Na3Li2F5 [R-3m]
functional: PET-MAD-S 1.6 (machine-learned potential)
stiffness matrix element C44: 38.63 GPa

Cd₃Hg₂S₄Se [R3m]
functional: PET-OMat-S (machine-learned potential)
stiffness matrix element C44: 14.30 GPa
ν_VRH: 0.350
aggregate compressional wave velocity V_P: 3.514 km s⁻¹
transverse elastic wave velocity in the polycrystal: 1.689 km s⁻¹
Θ_D (elastic): 187.9 K

SnGeSe₂ [P4/mmm]
functional: DFT (LDA)
remark: doubtful
stiffness matrix element C44: 21.80 GPa
ν_VRH: 0.251
aggregate compressional wave velocity V_P: 4.370 km s⁻¹
transverse elastic wave velocity in the polycrystal: 2.518 km s⁻¹
Θ_D (elastic): 290.4 K

Sc₄InN₅ [R-3m]
functional: SevenNet-0 (machine-learned potential)
stiffness matrix element C44: 81.18 GPa
ν_VRH: 0.281
aggregate compressional wave velocity V_P: 7.564 km s⁻¹
transverse elastic wave velocity in the polycrystal: 4.176 km s⁻¹
Θ_D (elastic): 609.8 K